First-principles data

| Crystal | Space group | System | measured | Functional | Remark | Result |
|---|---|---|---|---|---|---|
| Ga4SSe3 | C2/m | - | - | DFT-LDA | - | mean electron effective mass 0.13 electron masses |
| HfPd6Al | P4/mmm | Ni substituting for Pd (next to 4 Hf and 8 Pd), 1 in 24 | - | HSE06 hybrid DFT | - | density of states within about 0.4 eV of the Fermi level 0.258 states/eV per atom |
| cesium potassium antimonide (CsK2Sb) | Fm-3m | (110) face, 9.1-Å-thick slab | CsK2Sb (cubic, Fm-3m): band gap 1.0 eV (p-type photocathode) | HSE06 hybrid DFT | - | calculated smallest direct gap 0.625 eV |
| MnPt2Zn8 | Immm | - | - | r2SCAN meta-GGA | not the ground state | calculated band gap 0.00 eV |
| LaSn6Ta6 | P6/mmm | point defect La_i^{0}, 26-atom supercell, referenced to the pure elements | - | MACE-MPA-0 (machine-learned potential) | - | formation energy 1.11 eV |
| β1-AlCu3 | - | point defect Hg_Al, 1 of 8 replaced | - | DFT (PBEsol) | - | density of states within about 0.4 eV of the Fermi level 0.272 states/eV per atom |
| AgS6V3 (11-20) surface | R-3 | 8.2-Å-thick slab | - | vdW-DF-cx | - | work function 5.64 eV |
| HfRhAs | Pnma | (001) surface, 11.3 Å film | - | HSE06 hybrid DFT | - | density of states within about 0.2 eV of the Fermi level 0.234 states/eV per atom |
| LaPt2Y | Amm2 | - | - | DFT (PBEsol) | without LO-TO splitting | highest zone-center phonon frequency 154 cm⁻¹ |
| B1 lanthanum antimonide | - | point defect V_La^{0}, 32-atom simulation cell, Sb-rich chemical potentials | - | HSE06 hybrid DFT | doubtful: it includes the strain energy of another functional's geometry | formation energy 3.45 eV |
| DyAl | Pm-3m | (110) surface, 10.1 Å film | - | PBEsol+U | doubtful: the cells may be in different spin or electronic states, so their differences needn't come from the stated change | net magnetic moment 2.58 μB per atom |
| Ba2V5O9 | P4/mmm | - | - | r2SCAN+rVV10 | - | density of states within about 0.4 eV of the Fermi level 0.355 states/eV per atom |
| AgBaNaSe4Sn (100) surface | I-4 | 7.4-Å-thick slab | - | r2SCAN+SOC | - | electron affinity 3.62 eV |
| barium zirconate (BaZrO3) | R-3 | - | - | r2SCAN+rVV10 | - | mean electron effective mass 0.54 electron masses |
| NiTe | R3m | - | - | r2SCAN meta-GGA | - | density of states within about 0.4 eV of the Fermi level 0.520 states/eV per atom |
| RbGeSbBr6 | P312 | (11-20) surface, 7.2 Å film | - | r2SCAN meta-GGA | - | ionization potential 6.34 eV |
| Ag2In3 (100) surface | C2/m | 9.0-Å-thick slab | - | DFT (PBEsol) | - | work function 4.23 eV |
| InSe3Sn | P-31m | - | - | rVV10 | - | volume 28.9 Å³ per atom |
| Rh4TiZr3 (110) surface | P4/mmm | 6.6-Å-thick slab | - | DFT (PBEsol) | - | density of states within about 0.2 eV of the Fermi level 0.768 states/eV per atom |
| CaPS3 | R-3 | atomically thin sheet, N = 4 layers | - | DFT-LDA | - | calculated band gap 2.67 eV |
| BaSr4Ca8 | C2/m | (100) surface, 6.3 Å film | - | DFT-LDA | - | density of states within about 0.2 eV of the Fermi level 0.909 states/eV per atom |
| GeCSi6 | Cmm2 | - | - | GFN1-xTB (tight binding) | - | volume 20.4 Å³ per atom |
| Fe9Ge | C2/m | - | - | r2SCAN meta-GGA | - | shortest distance between two atoms 2.446 Å |
| galena (lead sulfide) | Fm-3m | point defect Pd_Pb, 1 of 16 replaced | - | optB88-vdW | doubtful: it includes the strain energy of another functional's geometry | substitution energy 2.49 eV |
| CoGa6Ni2 | P-3m1 | point defect V_Ni^{0}, 36-site supercell | - | HSE06 hybrid DFT | - | density of states within about 0.4 eV of the Fermi level 0.370 states/eV per atom |
| N8Si3Sn3 | Imm2 | - | - | SevenNet-l3i5+D3(BJ) (machine-learned potential) | - | bulk modulus 236 GPa |
| melilite-type Eu2MgO7Si2 | - | point defect Y_Eu, 1 of 8 replaced | - | DFT (PBEsol) | - | lattice constant a 7.986 Å; lattice constant c 5.046 Å; mean distance from the doped site to its 8 nearest neighbours 2.452 Å; change in volume per atom -1.003 % |
| Ca4In5Y (110) surface | P4/mmm | 10.7-Å-thick slab | - | HISS | - | work function 3.42 eV |
| AlCo2Mo | P4/mmm | point defect V_Al^{0}, 32-site supercell | - | DFT (PBEsol) | - | density of states within about 0.4 eV of the Fermi level 0.685 states/eV per atom |
| ZrTiSe2Te2 | Pm | sheet, 1 layer | - | HISS | doubtful | density of states within about 0.2 eV of the Fermi level 0.095 states/eV per atom |
| F4OPu4S3 | I-42m | - | - | DFT (PBEsol) | - | density 8.812 g/cm³; mean distance to the nearest neighbour 2.503 Å; lattice constant a 6.084 Å; lattice constant c 11.86 Å; mean distance from O to its 4 nearest neighbours 2.396 Å; mean distance from S to its 4 nearest neighbours 2.654 Å |
| CuFePd2 | I4/mmm | - | - | PBEsol+SOC | - | net magnetic moment 0.94 μB per atom |